Calculated properties

r2SCAN+rVV10 predicts that the TiO2-terminated (001) surface of tetragonal SrTiO3, bare before adsorbing 9.9 HF per nm² (cell area 1.21 nm²) (remark: a rebuilt layer, which a real surface needn't reach; from a provisional projection) has a back-bond strength as mean ICOHP before modification, Sr–O bonds that stay intact at surface Sr bonding to 1 added F of -0.57 eV and a final-state average ICOHP of the unbroken back bonds to O of surface Sr atoms having 1 added F neighbours of -0.54 eV.
r2SCAN+rVV10 predicts that the (1-102) surface of α-Al2O3 with 6.6 HBr per nm² adsorbed on the clean surface (cell area 1.22 nm²) (remark: a rebuilt layer, which a real surface needn't reach; from a provisional projection) has a back-bond strength as mean ICOHP before modification, Al–O bonds that stay intact at surface Al bonding to 1 added Br of -5.00 eV and a final-state average ICOHP of the unbroken back bonds to O of surface Al atoms having 1 added Br neighbours of -4.29 eV.
r2SCAN+rVV10 predicts that the previously adsorbate-free (110) face of rutile-structure SnO2 in which 2 fluorine atoms take the place of each of 7.0 oxygen atoms per nm² (cell area 1.29 nm²) (remark: a rebuilt layer, which a real surface needn't reach; from a provisional projection; sensitive to the slab's thickness) has a back-bond strength as mean ICOHP before modification, Sn–O bonds that stay intact at surface Sn bonding to 2 added F of -4.45 eV and a final-state average ICOHP of the unbroken back bonds to O of surface Sn atoms having 2 added F neighbours of -4.88 eV.